{"formula": "Ta2N", "sg": "P-31m, No. 162", "case": "F_{i} diffusion, in the fastest direction, within the (001) plane", "xc": "RPBE + harmonic transition-state theory on rescaled r2SCAN geometries and vibrations", "remark": "not checked against measurements; most of the impurity would be trapped at vacancies, so a measured diffusivity would be lower; reaching this path from the most stable site may cost more", "log₁₀ D (D in m²/s) at 100 °C": -16.9, "log₁₀ D (D in m²/s) at 400 °C": -12.3, "log₁₀ D (D in m²/s) at 800 °C": -10.1, "effective activation energy of diffusivity, −kB d(ln D)/d(1/T), at 400 °C [eV]": 0.78, "log10 of the diffusion pre-exponential factor D0 (m²/s) at 400 °C": -6.4}